NbMnN in I41md, ε_biax = +1% in the (001) plane
functional: DFT-PBEsol
a-axis length: 4.177 Å
unit cell dimension c: 7.860 Å
density: 7.838 g/cm³
mean distance to the closest neighbouring atom: 1.996 Å
shortest center-to-vertex distance in the Nb coordination polyhedron: 2.095 Å
d_max from Nb to its first coordination shell: 2.122 Å

SnGeSeTe in Cm
functional: DFT-PBEsol
a-axis length: 13.95 Å
b lattice parameter: 4.179 Å
unit cell dimension c: 7.307 Å
density: 6.311 g/cm³
mean distance to the closest neighbouring atom: 2.828 Å
lattice angle β of the conventional cell: 100.5 °

HfTi2Si2 in I4/mmm, -1.2% biaxial strain in the (110) plane
functional: DFT-PBE
a-axis length: 3.789 Å
unit cell dimension c: 11.37 Å
density: 6.725 g/cm³
mean distance to the closest neighbouring atom: 2.505 Å
shortest center-to-vertex distance in the Ti coordination polyhedron: 2.549 Å
d_max from Ti to its first coordination shell: 2.709 Å

VNiCu in Imm2, uniaxially strained by +1.5% along [001]
functional: DFT-PBEsol
a-axis length: 2.509 Å
b lattice parameter: 3.587 Å
unit cell dimension c: 7.632 Å
density: 8.374 g/cm³
mean distance to the closest neighbouring atom: 2.505 Å
shortest center-to-vertex distance in the Ni coordination polyhedron: 2.509 Å

Co3NiSi8 in Pmmm
functional: DFT-PBEsol
a-axis length: 3.762 Å
b lattice parameter: 5.337 Å
unit cell dimension c: 7.512 Å
density: 5.067 g/cm³
mean distance to the closest neighbouring atom: 2.293 Å

LiCuTi4S8 in F-43m
functional: DFT-PBE
a-axis length: 10.09 Å
density: 3.352 g/cm³
mean distance to the closest neighbouring atom: 2.341 Å

ordered Ge0.5Si2.5N4 in Pm, uniaxially strained by +3% along [010]
functional: DFT-PBE
a-axis length: 7.674 Å
b lattice parameter: 3.044 Å
unit cell dimension c: 7.697 Å
density: 3.459 g/cm³
mean distance to the closest neighbouring atom: 1.752 Å
shortest center-to-vertex distance in the N coordination polyhedron: 1.726 Å

Sr2NbTiO6 in P4/mmm, pressure: 6 GPa
functional: DFT-PBEsol
a-axis length: 3.924 Å
unit cell dimension c: 7.834 Å
density: 5.672 g/cm³
mean distance to the closest neighbouring atom: 2.102 Å
shortest center-to-vertex distance in the Ti coordination polyhedron: 1.942 Å
d_max from Ti to its first coordination shell: 1.962 Å

Cs2SnGeBr6 in P4/mmm
functional: DFT-PBEsol
a-axis length: 5.640 Å
unit cell dimension c: 22.46 Å
density: 4.353 g/cm³
mean distance to the closest neighbouring atom: 3.015 Å
shortest center-to-vertex distance in the Sn coordination polyhedron: 2.820 Å
d_max from Sn to its first coordination shell: 2.898 Å

Hf3ZrNb2N6 in P3m1
functional: DFT-PBE
a-axis length: 3.196 Å
unit cell dimension c: 15.57 Å
density: 10.81 g/cm³
mean distance to the closest neighbouring atom: 2.238 Å
shortest center-to-vertex distance in the Hf coordination polyhedron: 2.217 Å
d_max from Hf to its first coordination shell: 2.284 Å

gold(I) bromide, 2D form
functional: DFT-PBE
a-axis length: 5.967 Å
mean distance to the closest neighbouring atom: 2.488 Å
thickness d from the bottommost to the topmost atom: 3.982 Å
shortest center-to-vertex distance in the Br coordination polyhedron: 2.488 Å
d_max from Br to its first coordination shell: 2.488 Å

Na2NiCl4 in I41/amd, ε_biax = +3% in the (001) plane
functional: DFT-PBEsol
a-axis length: 8.004 Å
unit cell dimension c: 10.05 Å
density: 2.543 g/cm³
mean distance to the closest neighbouring atom: 2.391 Å
shortest center-to-vertex distance in the Ni coordination polyhedron: 2.247 Å
d_max from Ni to its first coordination shell: 2.247 Å